Computed values

| compound | symmetry | system | experimental value | theory | calculated energy band gap [eV] |
|---|---|---|---|---|---|
| monoclinic MgLi2SiSe2S2 | C2 | - | - | HSE06 hybrid DFT | 3.86 |
| rhombohedral FePd3 | R-3m | (11-20)-oriented surface, d_slab = 8.2 Å | bulk FePd3 (Pm-3m): band gap = 0 eV (a metal, no gap) | DFT-LDA | 0.00 |
| orthorhombic Ba2MgAsSb | Cmc2_1 | - | - | SG4 | 0.76 |
| tetragonal RuIrO4 | I4_1md | (110)-oriented surface, d_slab = 11.2 Å | - | HSEsol+SOC | 0.00 |
| Ca3Al2Si2 | Immm | (100) surface, 10.2 Å film | - | HSE06 hybrid DFT | 0.00 |
| rhombohedral SrLa2P | R3m | (11-20)-oriented surface, d_slab = 6.1 Å | - | r²SCAN+rVV10+SOC | 0.00 |
| ScZrSnC | P63mc | (11-20) surface, 8.3 Å film | - | r²SCAN+SOC | 0.00 |
| hexagonal Pt3Pd | P6_3/mmc | (10-10)-oriented surface, d_slab = 9.4 Å | - | r2SCAN meta-GGA | 0.00 |
| Sc2PtPd | Fm-3m | - | - | vdW-DF-cx | 0.00 |
| monoclinic ZrSnGeSiO8 | Pm | - | - | MS1 | 2.09 |
| BaZn2Bi2 | I4/mmm | (100) surface, 7.5 Å film | - | HSE06 hybrid DFT | 0.00 |
| monoclinic Zr2Pt2Ga | C2/c | (100)-oriented surface, d_slab = 13.3 Å | - | HSE06 hybrid DFT | 0.00 |